Calculated properties

At the ωB97X-D3(BJ) level, the reactant complex of the gas-phase protolysis Hf(CH3O)4 + CH3CH2OH → Hf(CH3CH2O)(CH3O)3 + CH3OH (singlet) shows a H-O bond distance (bond that forms during the reaction) of 2.04 Å and a Mayer bond order of the H–O bond formed in the reaction of 0.04. At the ωB97X-D3(BJ) level, the transition state of the gas-phase reaction MoCp2 + Si(OH)(NH2)3 → MoH(OSi(NH2)3)Cp2 (singlet path; second reactant: a molecular model of a silanol on nitride; surface modeled: silicon nitride) shows a breaking H–O bond length of 1.26 Å, an order of the breaking hydrogen-oxygen bond from Mayer analysis of 0.36, a r(Mo–H) for the bond being formed of 1.77 Å, a Mo–H Mayer bond order (forming bond) of 0.47, a r(Mo–O) for the bond being formed of 2.19 Å and a Mo–O Mayer bond order (forming bond) of 0.28. At the ωB97X-D3(BJ) level, the entrance-channel complex of the gas-phase Ta(CH<sub>3</sub>O)<sub>5</sub> + N<sub>2</sub>H<sub>4</sub> → Ta(NH<sub>2</sub>NH)(CH<sub>3</sub>O)<sub>4</sub> + CH<sub>3</sub>OH protolysis (total electron spin 0) shows a H-O bond distance (bond that forms during the reaction) of 2.02 Å and a Mayer bond order of the H–O bond formed in the reaction of 0.04. At the ωB97X-D3(BJ) level, VOCl<sub>3</sub> + CH<sub>3</sub>OH → V(CH<sub>3</sub>O)(OH)Cl<sub>3</sub> (addition, gas phase) shows an interatomic distance of the former H–O bond in the product of 3.48 Å, a BO_Mayer(V–O) of the new bond in the product of 1.29 and a BO_Mayer(H–O) of the new bond in the product of 0.90. At the ωB97X-D3(BJ) level, the transition state of the gas-phase protolysis TaH2(CH3O)3 + H2 → TaH3(CH3O)2 + CH3OH (singlet path) shows a r(H–O) for the bond being formed of 1.25 Å and a H–O Mayer bond order (forming bond) of 0.37. According to ωB97X-D3(BJ), the transition state of the gas-phase protolysis Ti(CH3CH(CH3)O)4 + HCOOH → Ti(CH3CH(CH3)O)3(HCOO) + CH3CH(CH3)OH (S = 0 pathway) has a r(H–O) for the bond being formed of 1.26 Å and a H–O Mayer bond order (forming bond) of 0.39. At the ωB97X-D3(BJ) level, the vapor-phase protolysis Ni(acac)2 + HCOOH -> Ni(HCOO)(acac) + Hacac (Hacac: acetylacetone (enol), acac: acetylacetonate) shows a length of the reacting H–O bond in the second reactant of 0.97 Å and a BO_Mayer(H–O) of the reacting bond in reactant 2 of 0.95.